Calculations on ZnMo2O4 (P-1) with r²SCAN+U yield a magnetization M of 0.0 μB/atom.
With r²SCAN, we obtain for orthorhombic Sb₂O₃ (Pccn) a second-order elastic constant C11 of 30.4 GPa, a second-order elastic constant C12 of 2.3 GPa, a second-order elastic constant C13 of 14.8 GPa, a second-order elastic constant C22 of 91.4 GPa, a second-order elastic constant C23 of -7.5 GPa and a second-order elastic constant C33 of 96.7 GPa.
With r²SCAN shifted to the HSE06 gap, we obtain for orthorhombic SrGeS₂ (Pmc2₁) a refractive index n along [100] at λ = 589 nm of 3.71, a n_b(589 nm) of 2.71 and a n_c(589 nm) of 2.77.
Calculations on rhombohedral Rh₃Ga₂Al₂ (R3̄m) with r²SCAN yield an ε_2^inter(0.5 eV) of 55, an ε_2^inter(0.75 eV) of 34, an ε_2^inter(1 eV) of 20, an ε_2^inter(1.25 eV) of 11, an ε_2^inter(1.5 eV) of 14 and an ε_2^inter(2 eV) of 18.
Calculations on VMo2 (Cmcm) with r²SCAN yield a second-order elastic constant C44 of 147 GPa, a second-order elastic constant C55 of 79.6 GPa and a second-order elastic constant C66 of 76.6 GPa.
Calculations on trigonal RbNaPuF₆ (P3̄1c) with r²SCAN+U yield a Pu atomic magnetic moment μ(Pu) of 3.51 μ_B.
With r²SCAN+rVV10, we obtain for monoclinic C₈H₁₂Br₄CuN₆ (P2₁/c) an electron effective mass of 33.00 mₑ.
Calculations on rhombohedral Cs₂ZrTe₃O₁₂ (R3̄m) with r²SCAN shifted to the HSE06 gap yield an ordinary refractive index at 589 nm of 1.89 and a n_c(589 nm) of 1.94.
Calculations on trigonal Sr₃Au₆Ge₂Si (P3̄m1) with r²SCAN yield an average Bader volume per Sr atom of 20.0 Å³, an average Bader volume per Au atom of 28.1 Å³, an average Bader volume per Ge atom of 29.3 Å³ and an average Bader volume per Si atom of 10.5 Å³.
Calculations on monoclinic Mg₂CuAuAs₂ (Pm) with r²SCAN yield a ρλ product along the least favorable axis of 515 ×10⁻¹⁶ Ω m².
Calculations on monoclinic InGeF₅ (C2/m) with r²SCAN+rVV10 yield an intralayer electron effective mass of 0.82 mₑ, a m*_DOS (electrons) of 0.86 mₑ, a CB effective density of states at 300 K of 2e+19 cm⁻³, an E_CB2 − E_CB1 of 1.79 eV, a m_h* of 1.8 mₑ and a hole mass m_h along the layers of 1.3 mₑ.
With r²SCAN+rVV10, we obtain for CsHgPuS3 (Cmcm) an E_f of -1.4 eV/atom.